Simulation summary

Cu2MnGeTe4 in I-42m | r²SCAN+rVV10 | C11 72.0 GPa | C12 46.3 GPa | C13 44.4 GPa | C33 71.5 GPa | C44 28.4 GPa | C66 30.4 GPa
ZrGeTe3Se in Cmc21 | r²SCAN+rVV10 | C11 94.9 GPa | C12 13.1 GPa | C13 12.7 GPa | C22 28.4 GPa | C23 12.9 GPa | C33 71.6 GPa
Zr₄Fe in I4/m | r2SCAN | C16 14.7 GPa
Sm₂O₂(CN₂) in P3̄m1 | r2SCAN | C11 184 GPa | C12 89.6 GPa | C13 86.2 GPa | C33 221 GPa | C44 7.8 GPa | C14 -2.8 GPa